Formula	Case	Method	Remark	avg. ICOHP (Si–N back bonds, intact), before modification, surface Si binding 1 added Cl [eV]	⟨ICOHP⟩ of intact Si–N backbonds, after modification, surface Si with 1 added Cl [eV]
OH/NH-terminated β-Si₃N₄(0001) (6.0/6.0 per nm²) after swapping 2.0 OH per nm² for Cl	1.50 nm² slab cell	r2SCAN+rVV10	from a provisional projection; the starting surface has a lower form	-8.18	-8.15